Simulation summary

Calculations on C_Y in YAG (YAG) with r2SCAN with HSE06 band edges (remark: the carriers may be the host's own; a charge may not be stable; this method missed its lab check) yield a lowest stable charge of -3 e.